r²SCAN run on amorphous In-Zn oxide (In:Zn = 1:3), O atom (bonded to 4 Zn; 3.77 Å from the defect) at interstitial H (charge +1; as a hydroxyl; nearest metals Zn at 2.4 Å, Zn at 2.4 Å, Zn at 2.6 Å, Zn at 2.6 Å and In at 2.6 Å) (remark: not checked against measurements; a learned potential made the glass; without the cell's charged background, about 0.2 eV higher per unit of positive charge; with the core hole its sign may differ) finished: initial-state chemical shift of the O 1s binding energy from its mean in the defect-free film = 0.09 eV, ΔE_B(O 1s, initial state) with respect to the same site in the defect-free cell = 0.10 eV
BEEF-vdW on rev-vdW-DF2 geometries run on uncoated wurtzite-phase ZnO (10-10), ordered monolayer of C6H6O (R-OH → RO* + H*, R = phenyl, H* on a surface anion), molecules packed at 2.98 per nm², 1 to a cell (remark: not checked against measurements) finished: monolayer formation energy per molecule from the uncoated substrate and the vapor (negative values favorable) = -1.74 eV
PBEsol run on Ti diffusion along the Σ11 (113)[1-10] symmetric tilt grain boundary in bcc Mo (remark: the same calculation in r2SCAN missed its lab check) finished: activation energy for diffusion along [1-10] (including any defect formation energy) = 2.62 eV, activation energy for diffusion along [33-2] (including any defect formation energy) = 2.86 eV, change in diffusion activation energy from bulk to boundary (direction of lowest activation energy) = -1.76 eV, effective boundary activation energy with segregation, Q_gb + E_seg, minus the bulk activation energy (lowest-Q direction) = -1.97 eV
r²SCAN run on amorphous 1:4:1 indium-gallium-zinc oxide, O atom (bonded to 2 Ga and 1 Zn at 1.80 to 1.98 Å), defect-free, melt-quenched sample 3 (remark: such values missed their lab check; a learned potential made the glass) finished: ¹⁷O quadrupole coupling constant (C_Q) = -4.88 MHz, quadrupole asymmetry parameter η = 0.76